Computed values

Q: What does r2SCAN+D3(BJ) give for orthorhombic Ti3NbW2Ag2 (Pmm2) (at 3 GPa)?
A: The volume is 16 Å³/atom.

Task: estimate the PBEsol result for monoclinic Li4NiPtSe4 (Cm).
Answer: volume 18 Å³/atom

Task: estimate the HSE06 result for monoclinic K2AuCuSe2 (C2/m) (under biaxial strain of +1.5% in the (010) plane, other dimensions fixed).
Answer: calculated smallest direct gap 2.456 eV, E_strained − E_unstrained 3.027 meV per atom and average in-plane stress (tensile positive) 0.812 GPa

Q: What does HSE06 give for monoclinic Fe2S3N (C2/m) (C2/m configuration, 0% heteroatomic pairs) (remark: doubtful: it includes the strain energy of another functional's geometry)?
A: The ΔEf is 0.0 eV atom⁻¹.

Task: estimate the MS0 result for orthorhombic AgCuHgSnSe4 (Ama2).
Answer: mean density of states in a window of roughly ±0.4 eV centred on EF 0.251 states/eV per atom

Task: estimate the HSE06+D3 result for rhombohedral KAg2PCl6 (R3).
Answer: volume 34 Å³/atom

Task: estimate the PBEsol result for Zr2IrPd3Si4 (P-4m2) (on the lattice of Zr2IrNi3Si4).
Answer: mean density of states in a window of roughly ±0.2 eV centred on EF 0.348 states/eV per atom

Q: What does r2SCAN give for tetragonal AgLiCdSiS4 (I-4)?
A: The mass density is 3.735 g/cc, the ⟨dNN⟩ is 2.274 Å, the lattice constant a is 5.514 Å, the c lattice constant is 11.22 Å and the mean distance between the lithium site and the 4 closest atoms is 2.408 Å.

Q: What does AM05 give for Ba3ScBi2O9 (P-3m1)?
A: The mean density of states in a window of roughly ±0.4 eV centred on EF is 0.107 states/eV per atom.

Task: estimate the PBEsol result for rhombohedral Pb2MnGa2O6 (R-3m) (at 5 GPa) (remark: doubtful).
Answer: volume 13 Å³/atom

Q: What does mBEEF give for trigonal W3TaS2Se4Te2 (P3m1) (P3m1 configuration, 0% heteroatomic pairs)?
A: The mean density of states in a window of roughly ±0.4 eV centred on EF is 0.277 states/eV per atom.

Q: What does r2SCAN+D3(BJ) give for CuC2N3 (Cmcm) (-1% uniaxial strain along [001]) (remark: doubtful: it relaxed to a cell whose proportions differ from the given one's by over 8%)?
A: The volume is 13 Å³/atom.

Task: estimate the PBEsol result for hexagonal Zr2S (P6_3/mmc).
Answer: volume 20 Å³/atom

Task: estimate the r2SCAN result for rhombohedral Fe5Co2Ni (R3m) ((0001) biaxial strain, ε = +2.4%).
Answer: magnetic moment per atom 2.4 Bohr magnetons per atom

Q: What does HSE06 give for monoclinic Y6Ag4AlGa (C2/m)?
A: The volume is 24 Å³/atom.

Task: estimate the rev-vdW-DF2 result for orthorhombic ordered Mo0.25W0.75Te2 (Imm2) ((010) biaxial strain, ε = +1%).
Answer: E_strained − E_unstrained 2.299 meV per atom and average in-plane stress (tensile positive) 1.478 GPa